DFT results

Calculations on the reaction Rh(Me-amd)(CO)2(g) + 2 H2O(g) → Rh(s) + CH3NC(CH3)NCH2(g) + 2 CO2(g) + 5/2 H2(g) (Me-amd: N,N'-dimethylacetamidinate) with ωB97M(2) with measured sublimation enthalpies (remark: the same calculation in ωB97M-V missed its lab check) yield an enthalpy of reaction at 298 K of 0.92 eV.